Calculated properties

* zinc-blende AlAs, H at an interstitial site, charge -1: HSE on-site IFC of H (softest axis) 2.3 eV/Å², on-site IFC of H (intermediate axis) 3.6 eV/Å², on-site force constant of H along the stiffest direction 4.2 eV/Å²
* gaseous SiF2(NMe2), name: (dimethylamido)difluorosilicon: ωB97M-V//ωB97X-D3(BJ) (remark: not checked against measurements) ionisation energy (vertical) 8.17 eV, adiabatic ionisation potential (AIP) 7.01 eV, EA_vert 0.96 eV, EA_ad 1.88 eV, vertical detachment energy of the anion 2.73 eV
* CsCl-type NiAl(110) / about 10 Å of melt-quenched Ta2N / CsCl-type NiAl(110) junction, mean of 3 small samples, listed from the bottom up, close-packed rows parallel: r²SCAN (remark: this method missed its lab check; a learned potential made the glass; the film is partly ordered) rigid work of separation at the weakest rigid cut 3.46 J/m2, W_sep (relaxed) at the weakest rigid cut 2.73 J/m2
* tetragonal SrTiO3, oxygen–titanium divacancy, charge -1, spin 1/2, on the O site with 4 Sr and 2 Ti at a mean 2.49 Å, about C1 symmetry, nucleus: Ti with 6 O at 1.85 to 2.08 Å, 3.94 Å from the atom with the most spin: HSE (remark: this charge is never the stable one; some of the distortion may be the host's own) principal titanium-47 hyperfine parameter closest to zero 0.46 MHz, ⁴⁷Ti principal hyperfine coupling constant (intermediate in magnitude) 0.83 MHz, ⁴⁷Ti principal hyperfine coupling constant (largest in magnitude) 0.88 MHz, core correction A_1c to the isotropic ⁴⁷Ti HFCC -0.25 MHz